DFT (r2SCAN) predicts that an O atom (bonded to 1 In and 3 Zn; 3.80 Å from the defect) at an O vacancy holding two H (charge +2; as one H on metal and a hydroxyl; the missing O was bonded to 4 In; nearest metals In at 2.2 Å, In at 2.2 Å, In at 2.5 Å, Zn at 3.0 Å and In at 3.1 Å) in amorphous In-Ga-Zn oxide (In:Ga:Zn = 2:1:3) (remark: such values missed their lab check; a learned potential made the glass; includes a lasting rearrangement of the glass) has an electric quadrupole coupling constant C_Q of the O-17 nucleus of -1.73 MHz and an asymmetry parameter η of the electric field gradient tensor of 0.47.
LC-ωPBE-D3(BJ)/SMD//B3LYP-D4 predicts that the aqueous cleavage of the Si-Si bond of Si(OSiH3)2(SiH3)-SiH3 (a cluster model of silicon under its native oxide) by F⁻ (3 additional explicit water molecules, 1 M etchant, associative mechanism) (remark: this method missed its lab check) has a ΔG(isolated reactants → TS3) at 25 °C with the Si-O bond forming in TS3 of 83.3 kJ mol⁻¹ and a ΔG(isolated reactants → IM3) at 25 °C (bond broken and new group on the center in IM3) of 79.0 kJ mol⁻¹.